* In$_4$PS$_3$ (space group I4/mmm): r²SCAN+rVV10 ρ 5.69 g/cc, ΔE vs. competing phases 105 meV/atom, E$_{coh}$ 3.43 eV per atom, DOS at the Fermi level 0.34 per eV per atom
* alpha-silver gallium oxide (space group R-3m): r²SCAN, from the elastic constants polycrystalline P-wave velocity V$_P$ 5.57 km s⁻¹, polycrystalline transverse sound velocity 2.60 km s⁻¹, elastic Debye temperature 349 K
* sodium lutetium telluride (NaLuTe$_2$) (space group R-3m): r²SCAN+rVV10 ρ 6.26 g/cc, ΔE vs. competing phases -108 meV/atom, E$_{coh}$ 4.17 eV per atom
* strontium palladium silicide (SrPd$_2$Si$_2$) (space group I4/mmm): r2SCAN volume 18.6 Å^3/atom
* MgV4O10 (space group P-1): r²SCAN+U, with HSE06's ε∞ highest optical phonon frequency for q → 0 including the nonanalytic term 1006 cm-1, maximum refractive index n over all polarization directions 2.30
* ZnAlSbTe (space group Pca2$_1$): r2SCAN ρ 4.89 g/cc, ΔE vs. competing phases 16 meV/atom, E$_{coh}$ 2.87 eV per atom
* MgHfO$_3$ (magnesium hafnate) (space group R3c): r2SCAN mean sound velocity (Debye average) 4.06 km s⁻¹, maximum sound velocity over all directions 6.59 km s⁻¹, minimum acoustic velocity v$_{min}$ over all propagation directions 3.56 km s⁻¹, polycrystalline acoustic impedance 47.1 MRayl, minimum lattice thermal conductivity at room temperature (Cahill model) 1.25 W/(m K)
* silver copper selenide (AgCuSe$_3$) (space group C2/c): Meep, on r²SCAN wire-grid polarizer extinction ratio at 365 nm 15.4 dB, wire-grid transmission for the passed polarisation at 365 nm 70 %
* Sr2GeO4 (space group P21/c): r2SCAN volume 14.9 Å^3/atom
* BaSnSi3O9 (space group P-6c2): r2SCAN aa component of the lattice thermal conductivity tensor at room temperature (BTE with r2SCAN force constants) 2.87 W/(m K), r2SCAN lattice thermal conductivity κ$_L$ in the b direction at room temperature from the phonon Boltzmann equation 2.87 W/(m K), κ$_L$,c(300 K) from DFT (r2SCAN) + phonon BTE 4.48 W/(m K), mean free path above which phonons carry half of the heat at room temperature (Boltzmann transport, r²SCAN) 32.9 nm, Tr(κ$_L$)/3 of the isotopically pure material at room temperature (BTE, r2SCAN functional) 3.45 W/(m K), four-phonon (4ph) share of scattering among the phonons responsible for heat transport at room temperature from the Peierls–Boltzmann equation in r2SCAN 7.7 %
* lanthanum thorium nitride (LaThN$_2$) (space group R-3m): Ziman's formula (on r²SCAN's electron-phonon coupling, with PBEsol's spin-orbit correction) temperature coefficient of the phonon-limited resistivity at room temperature (r2SCAN, with any spin-orbit correction) 0.407 % per K
* scandium zirconium oxide (Sc$_3$ZrO) (space group P4/mmm): Meep, on r²SCAN wire-grid polarizer extinction ratio at 193 nm 10.5 dB, wire-grid transmission for the passed polarisation at 193 nm 23 %
* ordered CuIn$_{0.5}$Al$_{0.5}$S$_2$ (space group I-4): AMSET without the carriers' screening of phonons (r²SCAN's bands fitted to HSE06's, with spin-orbit coupling) AMSET-calculated electron mobility μ$_e$ at 600 K 107 cm2/V·s, peak n-type thermoelectric power factor S²σ at 600 K from AMSET 5.4 μW/(cm K²), AMSET thermopower at n = 10¹⁹ cm⁻³ and T = 600 K -204 μV K⁻¹, maximum n-type thermoelectric figure of merit at 600 K for an assumed κ$_L$ 0.27, electron drift mobility along the second-best axis at T = 600 K from AMSET 110 cm2/V·s, 1/τ$_{POP}$ (electrons, pure crystal, 600 K) 61.7 per ps
* MgGeP$_2$ (magnesium germanium phosphide) (space group I-42d), (1 1 6) facet: r2SCAN (remark: may be polar) specific surface energy 0.89 J m⁻²
* Sr$_2$Nb$_2$O$_7$ (strontium pyroniobate) (space group P-1): r2SCAN magnetization M 0.00 Bohr magnetons per atom
* D8m pentavanadium trisilicide(1 0 1) surface: r2SCAN specific surface energy 2.45 J m⁻²